DFT results

At the PBEsol level, BeZnS2 [P-4m2] shows an orientationally averaged effective hole mass (harmonic average) of 0.433 m0, a Voigt–Reuss–Hill shear modulus of 46.57 GPa, a Young's modulus E in the Hill approximation of 118.7 GPa, a second-order elastic constant C11 of 157.6 GPa and a second-order elastic constant C12 of 36.24 GPa.

At the revTPSS level, tetragonal LiMg2NTe [P4/mmm] shows an orientationally averaged effective hole mass (harmonic average) of 0.369 m0.

At the r2SCAN level, tetragonal Ca3Ga2O6 [I4/mmm] shows an orientationally averaged effective hole mass (harmonic average) of 1.075 m0.

According to r2SCAN, triclinic AlGa3Se6 [P1] (remark: doubtful) has an orientationally averaged effective hole mass (harmonic average) of 0.608 m0.

At the MGGAC level, monoclinic Rb3GaP2O8 [C2/m] (remark: doubtful) shows an orientationally averaged effective hole mass (harmonic average) of 2.282 m0.

According to vdW-DF3-opt1, cubic Ca2ScAuO6 [Fm-3m] (remark: doubtful) has an orientationally averaged effective hole mass (harmonic average) of 2.090 m0.

According to PBEsol, orthorhombic Al3PAsSb [C2221] has an orientationally averaged effective hole mass (harmonic average) of 0.288 m0, a Voigt–Reuss–Hill shear modulus of 37.00 GPa, a Young's modulus E in the Hill approximation of 94.19 GPa, a Voigt-Reuss-Hill Poisson ratio ν_VRH of 0.273 and an empirical Vickers hardness estimate of 5.587 GPa.

At the rVV10 level, triclinic AuSeO3 [P-1] (remark: doubtful) shows an orientationally averaged effective hole mass (harmonic average) of 0.925 m0.

According to PBEsol, tetragonal Li2ScGaTe4 [I-4] (remark: doubtful) has an orientationally averaged effective hole mass (harmonic average) of 0.963 m0.

At the MN15-L level, monoclinic In2GaAlSe4 [C2] shows an orientationally averaged effective hole mass (harmonic average) of 0.553 m0.

At the PBEsol level, rhombohedral YGaO3 [R3c] shows an orientationally averaged effective hole mass (harmonic average) of 2.412 m0, a Voigt–Reuss–Hill shear modulus of 68.69 GPa, a Young's modulus E in the Hill approximation of 178.1 GPa, a highest phonon frequency at q = 0 for the cell used in the calculation of 666.6 cm^-1, an enthalpy of mixing ΔH_mix from the R-3c end members Ga2O3 and Y2O3 of 3.454 meV/atom and a Voigt-Reuss-Hill Poisson ratio ν_VRH of 0.296.

According to r²SCAN+D3(BJ), triclinic H2InI3Br2 [P1] (remark: doubtful) has an orientationally averaged effective hole mass (harmonic average) of 2.182 m0.

At the r²SCAN+rVV10 level, monoclinic AcCuF6 [C2/m] (remark: doubtful) shows an orientationally averaged effective hole mass (harmonic average) of 2.606 m0.

According to PBEsol, triclinic NaCuHgSiSSe3 [P1] (remark: doubtful) has an orientationally averaged effective hole mass (harmonic average) of 1.189 m0.

At the PBEsol level, Ba2Ca2P2O [I4/mmm] shows an orientationally averaged effective hole mass (harmonic average) of 0.229 m0, a Voigt–Reuss–Hill shear modulus of 34.57 GPa, a Young's modulus E in the Hill approximation of 85.29 GPa, a second-order elastic constant C11 of 116.3 GPa and a second-order elastic constant C12 of 32.25 GPa.

According to rVV10, monoclinic Ga2S5 [C2/m] has an orientationally averaged effective hole mass (harmonic average) of 0.974 m0, a Voigt–Reuss–Hill shear modulus of 14.69 GPa, a Young's modulus E in the Hill approximation of 36.75 GPa, a highest phonon frequency at q = 0 for the cell used in the calculation of 389.4 cm^-1 and a Voigt-Reuss-Hill Poisson ratio ν_VRH of 0.251.